Calculated properties

According to PBEsol ΔSCF on r²SCAN+rVV10 geometries, a surface Cu atom (bonded to O, and to C, O and Mo of the adsorbate; 0.7 Å below the adsorbate-free surface's top heavy atom) beside intact adsorbed Mo(CO)6 on clean Cu₂O(111) (surface concentration Γ = 0.81 nm⁻²) (remark: its lab check passed, but had no case like this; another termination may be more stable; the surface is metastable, as it has a lower form; partly dissociated, with a bond stretched by over 18%; includes a rearrangement of the slab; a bond of the surface opens; less sure for a transition metal in a compound) has a Cu 2p3/2 core-level shift with respect to the substrate line of 0.67 eV.